{"formula": "amorphous SiO2 with 4.1 OH/nm²", "case": "reaction [C4H9O3P]H* + MoCl5 → [C4H9O3P]MoCl4* + HCl at a full inhibitor layer of butylphosphonic acid (bound by BuPO3H2 + OH* → PC4H10O3* + H2O; 3.4 per nm²), 1.45 nm² supercell, gas pressure 10 Pa", "xc": "transition-state theory on optB88-vdW//r2SCAN+rVV10", "remark": "not checked against measurements; a chelated product may be lower; one patch of a glass that a learned potential made; the slab has a lower form; with estimated vibrations", "−k_B d ln k_des/d(1/T) of the gaseous product at 400 °C [eV]": 0.78, "decadic logarithm of the rate constant for release of the gaseous product from the surface in s⁻¹ at 400 °C": 10.4}